First-principles data

Mn1 O7 Sr3 Ti1 [I4mm], 300 K
functional: r2SCAN+U
50% thermal conductivity accumulation frequency at 100 nm grain size: 128 cm^-1
90% thermal conductivity accumulation frequency at 100 nm grain size: 386 cm^-1

Ag3 Li1 O2 [Ibam], 300 K
functional: r²SCAN
50% thermal conductivity accumulation frequency at 100 nm grain size: 62 cm^-1
90% thermal conductivity accumulation frequency at 100 nm grain size: 244 cm^-1

praseodymium oxide iodide [P4/nmm], 600 K
functional: r2SCAN+rVV10
50% thermal conductivity accumulation frequency at 100 nm grain size: 67 cm^-1
90% thermal conductivity accumulation frequency at 100 nm grain size: 389 cm^-1

V2O5 [C2/m], at 600 K
functional: r2SCAN+rVV10
50% thermal conductivity accumulation frequency at 100 nm grain size: 107 cm^-1
90% thermal conductivity accumulation frequency at 100 nm grain size: 668 cm^-1